Crystal	System	Functional	Remark	Result
La_Hf substitutional defect in the TiN(001)/m-HfO<sub>2</sub>(010)/TiN(001) heterostructure with 7.5 O/nm² in excess	within the monoclinic HfO<sub>2</sub> layer, d = 8.5 Å from the electrode's outermost plane, interface 1, 7 O neighbours, 9.4×10¹³ cm^-2	LAK	one site in one model; not checked against measurements	formation energy at the electrode's Fermi level (against double hcp La and hcp Hf) 2.21 eV
hydrogen interstitial in an ruthenium(0001)/amorphous HfO<sub>2</sub>/ruthenium(0001) stack	4.2 Å from the electrode's outermost atomic layer at interface 1, in the amorphous HfO<sub>2</sub>, 10.5×10¹³ cm⁻²	LAK	one site in one model; only one void was searched; not checked against measurements	formation energy at the electrode's Fermi level (against H2 molecules) -0.02 eV
TiN(001)/a-Ta<sub>2</sub>O<sub>5</sub>/TiN(001) stack with 5.2 excess O nm⁻² and an interstitial F	interface #1, 2.0 Å from the electrode's outermost atomic layer, 8.6×10¹³/cm²	r²SCAN	one site in one model; not checked against measurements	formation energy at the electrode's Fermi level (against F2 molecules) -2.84 eV